Computed values

We ran r²SCAN on orthorhombic Cu3ScO3 (Pccm, orthorhombic) and found that its density is 4.96 g/cm³, its energy above competing phases is 94 meV/atom and its cohesive energy is 5.08 eV/atom.
When orthorhombic NaFe4In2SbO12 (Pmma, orthorhombic) is calculated with r2SCAN+U, the energy of formation is -1.76 eV per atom.
When tetragonal Ge2Se5 (I41cd, tetragonal) is calculated with r2SCAN+rVV10, the net moment is 0.00 μB per atom.
We ran r2SCAN+rVV10 on hexagonal V2MoS6 (P63/mmc, hexagonal) and found that its energy above competing phases is 8 meV/atom, its cohesive energy is 4.85 eV/atom and its states at Fermi level is 0.10 per eV per atom.
When tetragonal FeIr8 (I4/mmm, tetragonal) is calculated with r2SCAN+DMFT at 600 K with a fixed double counting, the magnetic ions' share of the states at the poorer edge of the gap by DMFT, taken as 0 if there is no gap or a wide band sets it is 0.00 %.
We ran r2SCAN+U on Fe32O35 (P1) and found that its largest atomic moment is 3.90 μB, its magnetisation is 0.00 T and its lead of parallel spins over the best other order is -61 meV per magnetic atom.
We ran r²SCAN on tetragonal TiRuO4 (I41md, tetragonal) and found that its largest atomic moment is 0.96 μB, its magnetisation is 0.00 T and its lead of parallel spins over the best other order is -128 meV per magnetic atom.
When rhombohedral Ag2BiIO6 (R-3, rhombohedral) is calculated with HSE, the calculated band gap is 2.37 eV.
We ran r²SCAN on tetragonal Pt2VGa (I4/mmm, tetragonal) and found that its largest atomic moment is 1.94 μB, its magnetisation is 0.00 T, its size of the spin polarisation at Fermi level is 0.00 % and its lead of parallel spins over the best other order is -55 meV per magnetic atom.
When orthorhombic CrMnAsF (Pmmn, orthorhombic) is calculated with r2SCAN+rVV10, the energy of formation is -1.13 eV per atom.
When the (10-1) surface of Ta6C5 (C2/m) is calculated with r²SCAN, the surface energy is 2.03 J/m².
We ran r2SCAN+U on Zn2Co2FeO5 (C2) and found that its density is 5.34 g/cm³.